Computed values

When KLaTe2 (R-3m) is calculated with r2SCAN+rVV10, the formation energy is -1.75 eV per atom.

We ran HSEsol on Ca₇Ag₁₆PdTe₁₆ (C2/m, #12) and found that its density is 6.59 g/cm³ and its energy above competing phases is 35 meV/atom.

When BeAlF₅ (Pnma, #62) is calculated with hybrid DFT (HSE06), the calculated least direct gap is 10.70 eV.

We ran r2SCAN+rVV10 on Li7Ag2As3 (P63/m) and found that its formation energy is -0.62 eV per atom.